Simulation summary

Ta$_8$Sn (I4/mmm), (1 1 0) surface plane, 6.9 Å film; DFT (LDA); electronic density of states near the Fermi level (within about 0.2 eV): 1.436 states/eV per atom
NbTi$_2$Mo$_2$S$_{10}$ (Cm), neutral S vacancy (VS) (site 4 of 10), 30-atom cell; r2SCAN+rVV10; electronic density of states near the Fermi level (within about 0.4 eV): 0.407 states/eV per atom
TaSnS4 (C2/m), sheet, 3 layers; HSE06+D3(BJ) (remark: doubtful); WF: 5.8 eV
Nb$_8$Ru (I4/mmm), (1 0 1) surface plane, 12.3 Å film; r2SCAN+SOC; WF: 3.6 eV
K$_3$In$_2$Br$_5$ (I4/mmm), (1 1 0) surface plane, 6.5 Å film; DFT-PBEsol; ionization potential: 4.6 eV
BaTiO$_3$ (barium titanium oxide) (Amm2), substitutional Lu on the Ba site (LuBa), 25% Lu; r2SCAN+rVV10 (remark: doubtful: the moment doesn't fit the electron count, so bands are partly filled on this k-mesh); total magnetic moment per cell: 0.608 μ_B; maximum local spin moment: 0.135 μ_B
Ba2CuAg3O4 (C2/m); PBEsol+D3(BJ); mean atomic volume: 17 Å³/atom
BaMgAsH (P3m1), (11-20) surface plane, 9.0 Å film; DFT-PBEsol; conduction band minimum below the vacuum level: 2.7 eV
Ca$_3$N$_2$ (tricalcium dinitride) (C2/m), (1 0 0) surface plane, 12.1 Å film; DFT (LDA) (remark: doubtful: it includes the strain energy of another functional's geometry); surface energy σ: 1.0 J/m²
GaAlSe3 (C2/m), sheet, 2 layers; PBEsol+D3(BJ); ionization potential: 6.0 eV
Co$_3$Cu (P4/mmm), (1 1 0) surface plane, 8.7 Å film; hybrid DFT (HSE06) (remark: doubtful: it includes the strain energy of another functional's geometry); surface energy σ: 1.6 J/m²
SnSeTe (Pnma), (0 1 0) surface plane, 4.0 Å film; MS-B86bl (remark: doubtful); electronic density of states near the Fermi level (within about 0.2 eV): 0.796 states/eV per atom
Ag$_2$FeSnSe$_4$ (Pmn2$_1$), substitutional vanadium on the Sn site, 1 in 4; DFT (r2SCAN); substitution energy: -0.5 eV
Li$_2$CdGe (Fm-3m), neutral Cd vacancy (VCd), 32-atom cell, from the pure elements; DFT (r2SCAN) (remark: doubtful); defect formation energy: 0.2 eV
RhNi$_4$Cu$_{15}$ (P4/mmm); DFT-PBEsol; formation enthalpy: 0.0 eV per atom
TaMoSiC$_3$ (P3m1), substitutional N on the C site (NC) (next to 3 Mo and 1 Ta), 1 in 12; TM (remark: doubtful: it includes the strain energy of another functional's geometry); substitution energy: -1.6 eV
CaTl$_2$Br$_4$ (C2/m), (1 0 0) surface plane, 12.2 Å film; DFT-PBEsol; ionization potential: 6.2 eV
Co2Hf3Si4 (C2/m), neutral Co-on-Si antisite (3-fold site), 27-atom cell, from the pure elements; DFT (r2SCAN); defect formation energy: 0.5 eV
Ti$_2$MnTe$_6$, free-standing 2D crystal; r2SCAN+rVV10; electronic density of states near the Fermi level (within about 0.4 eV): 0.390 states/eV per atom; degree of spin polarisation around E$_F$: 42.82 %; maximum local spin moment: 3.611 μ_B
ScInGaAlN$_4$ (Pm); DFT-PBEsol; mean electronic dielectric constant ε$_∞$: 6.277; static refractive index n(0) averaged over directions: 2.505
K$_2$AgSb (Cmcm); DFT (r2SCAN); lattice parameter along the a axis: 10.49 angstrom; length of lattice vector b: 8.333 angstrom; lattice constant c: 6.270 angstrom
CdSn$_3$Se$_4$ (R-3m), neutral Se on the Sn site (SeSn) (site 2 of 2), 32-atom cell, from the pure elements; hybrid DFT (HSE06) (remark: doubtful: it includes the strain energy of another functional's geometry); defect formation energy: 1.6 eV
Au$_6$Cu$_5$In, thin film exposing the (001) face, about 13 Å thick ({110} on the underlying cubic axes), with Pt for the outermost Au; hybrid DFT (HSE06); WF: 5.0 eV
Ga4As3Bi (C2), S substituting for As (site 1 of 2), 1 in 18; DFT-PBEsol (remark: doubtful); substitution energy: 0.0 eV
TiMo$_6$ (Fmmm); MACE-MPA-0 (machine-learned potential); Voigt–Reuss–Hill shear modulus: 92.66 GPa; Hill Young's modulus E$_H$: 248.9 GPa; Poisson's ratio (Hill): 0.343; longitudinal sound velocity v$_l$ (polycrystalline): 6.428 km/s; polycrystalline transverse sound velocity: 3.143 km/s; Θ$_D$ (elastic): 419.1 K
WCu$_5$PtNi (I4mm); DFT-PBEsol; density: 12.69 g/cm^3; avg. NN distance r$_{NN}$: 2.539 angstrom; lattice parameter along the a axis: 5.273 angstrom; lattice constant c: 14.22 angstrom; average nearest-neighbor distance around Pt (CN = 12): 2.604 angstrom; average nearest-neighbor distance around Cu (CN = 12): 2.595 angstrom
Pt$_2$Ni$_5$ (I4/mmm), (0 0 1) surface plane, 12.0 Å film; DFT (r2SCAN); WF: 5.6 eV
RbZnInAs$_2$ (C2/m), (1 0 0) surface plane, 6.7 Å film; hybrid DFT (HSE06); avg. NN distance r$_{NN}$: 2.774 angstrom; extent of the slab's atomic coordinates along the surface normal: 4.566 angstrom; shortest interatomic distance d$_{min}$: 2.591 angstrom
Sc$_4$Ni$_6$SnGe$_3$ (Pm); MACE-MPA-0 (machine-learned potential); Voigt–Reuss–Hill shear modulus: 47.60 GPa; Hill Young's modulus E$_H$: 126.5 GPa; highest Γ-point phonon frequency of the simulation cell: 286.8 cm-1; E$_{mix}$ (ref. Sc$_2$Ni$_3$Sn$_2$ and Sc$_2$Ni$_3$Ge$_2$, both R3m): 15.56 meV per atom; Poisson's ratio (Hill): 0.329; longitudinal sound velocity v$_l$ (polycrystalline): 5.310 km/s
Ag$_2$CuIn$_4$ (C2/m), (0 0 1) surface plane, 10.8 Å film; DFT-PBEsol; WF: 4.1 eV
Mn$_2$FeC$_6$N$_6$ (P-31m), neutral Mn vacancy (VMn), 30-atom cell, from the pure elements; DFT-PBEsol; defect formation energy: 1.6 eV
MgCd$_3$Zn$_2$O$_6$ (Pm), substitutional Fe on the Zn site (FeZn) (site 1 of 2), 1 in 4; PBEsol+DMFT; largest paramagnetic-state d-shell local moment at long times: 4.763 μ_B; max. d-shell μ$_{inst}$: 4.786 μ_B